Calculated properties

formula & space group & case & functional & result \\
\hline
orthorhombic Zr$_{2}$BN (100) surface & Cmcm & t$_{film}$ = 8.3 Å & DFT-r2SCAN & ⟨d$_{NN}$⟩ 2.091 Å; geometric slab thickness excluding atomic radii 6.967 Å; shortest nearest-neighbor distance 1.763 Å \\
beta-Nb$_{2}$C (11$\bar{2}$0) surface & - & t$_{film}$ = 10.8 Å & DFT-r2SCAN & ⟨d$_{NN}$⟩ 2.144 Å; geometric slab thickness excluding atomic radii 9.584 Å; shortest nearest-neighbor distance 2.037 Å \\
tetragonal MnNbO$_{4}$ (100) surface & I$\bar{4}$m2 & t$_{film}$ = 7.8 Å & DFT-PBEsol & ⟨d$_{NN}$⟩ 1.890 Å; geometric slab thickness excluding atomic radii 6.552 Å; shortest nearest-neighbor distance 1.798 Å \\
YZnGa3 & I4mm & (100) surface, 8.3 Å film & DFT-r2SCAN & ⟨d$_{NN}$⟩ 2.639 Å; geometric slab thickness excluding atomic radii 6.747 Å; shortest nearest-neighbor distance 2.431 Å \\
rhombohedral InAlTe$_{3}$ & R3m & two-dimensional (2D) nanosheet, 2L & r2SCAN+D3(BJ) & ⟨d$_{NN}$⟩ 2.822 Å; height difference Δz between the highest and lowest atoms 16.85 Å; mean interlayer d-spacing 10.06 Å \\
La3NPSb & P21/m & (110) surface, 11.5 Å film & DFT-r2SCAN & ⟨d$_{NN}$⟩ 2.599 Å; geometric slab thickness excluding atomic radii 10.90 Å; shortest nearest-neighbor distance 2.150 Å \\
orthorhombic Mg$_{2}$ZnO$_{3}$ (010) surface & Ama2 & t$_{film}$ = 7.9 Å & DFT-HSE06 & ⟨d$_{NN}$⟩ 1.889 Å; geometric slab thickness excluding atomic radii 5.890 Å; shortest nearest-neighbor distance 1.784 Å \\
orthorhombic RbSb (001) surface & P2$_{1}$2$_{1}$2$_{1}$ & t$_{film}$ = 6.4 Å & DFT-HSE06 & ⟨d$_{NN}$⟩ 3.234 Å; geometric slab thickness excluding atomic radii 5.041 Å; shortest nearest-neighbor distance 2.872 Å \\